SevenNet-l3i5 (machine-learned potential) gives tetragonal silver gallium sulfide a formation energy of -0.52 eV per atom. Measurements on it find a formation enthalpy of -302.8 kJ/mol (298 K, EMF).
PET-OMAD-S+D3(BJ) (machine-learned potential) gives the (11-20) face of rhombohedral ordered CdS0.8Se0.2 (R3m) (6.2 Å thin film) a surface energy of 0.65 J/m².
DFT-PBE predicts that the (010) face of orthorhombic WMoGeSi3 (Amm2) (9.2 Å thin film) has a work function of 4.32 eV.
DFT-r2SCAN predicts that an In-for-Sc substitution in rhombohedral ScAlO3 (scandium aluminate) (R32) (sublattice concentration 1/8) (remark: doubtful: it includes the strain energy of another functional's geometry) has a substitution energy of 5.08 eV.
DFT-r2SCAN predicts that a freestanding sheet of 1T-PtSSe (3L) (remark: doubtful) has an electron affinity of 5.81 eV.
DFT-PBEsol predicts that Sn substituting for Ga in alpha-Ga2O3 (R-3c) (1 in 16) has a substitution energy of 2.43 eV.
PBE+D3(BJ) gives a Sb-for-Te substitution in trigonal InGa3TeSe3 (P3m1) (sublattice concentration 1/4) a lattice constant a of 3.866 Å, a lattice constant c of 16.54 Å, a mean distance from the doped site to its 3 nearest neighbours of 2.827 Å and a change in volume per atom of -0.979 %.
DFT (LDA) gives the (11-20) surface of SnGe2SeTe2 (P3m1) (4.1 Å film) an electron affinity of 4.18 eV.